At the hybrid DFT (HSE06) level, Hf<sub>4</sub>Mn<sub>2</sub>Fe<sub>3</sub>Co<sub>3</sub> (R-3m) shows a magnetic moment of 1.13 μB/atom.

According to r²SCAN+rVV10, TiVPtS6 (Cm) (-3% biaxial strain in the (010) plane) has a magnetic moment of 0.11 μB/atom.

At the WC level, V<sub>2</sub>Ni<sub>3</sub>Pd<sub>3</sub> (Fmmm) shows a magnetic moment of 0.29 μB/atom.

At the mBEEF level, Co<sub>2</sub>PtNi<sub>2</sub>Al<sub>5</sub> (I4mm) shows a magnetic moment of 0.23 μB/atom.

According to DFT (LDA), UAs (P63/mmc) (started as wurtzite) has a magnetic moment of 1.32 μB/atom.

At the hybrid DFT (HSE06) level, AlCrNi<sub>2</sub>C (P4/mmm) shows a magnetic moment of 0.32 μB/atom.

According to DFT (r2SCAN), Fe4Pt (I4/m) (spins parallel) has a magnetic moment of 2.40 μB/atom.

According to HISS, Mn6ZnSn (Pm) (at 8 GPa) (remark: doubtful: the cells may be in different spin or electronic states, so their differences needn't come from the stated change) has a magnetic moment of 0.01 μB/atom.

According to DFT (r2SCAN), ZrNb3FeN5 (Imm2) has a magnetic moment of 0.27 μB/atom.

According to DFT (r2SCAN), Co<sub>4</sub>Ni<sub>4</sub>N (I4/mmm) (uniaxially strained by +3.6% along [001], zero transverse strain) has a magnetic moment of 1.06 μB/atom.

At the LDA+U level, Mg3MnO4 (Cmmm) shows a magnetic moment of 0.00 μB/atom.

At the hybrid DFT (HSE06) level, U<sub>2</sub>RhTl<sub>8</sub> (P4/mmm) shows a magnetic moment of 0.50 μB/atom.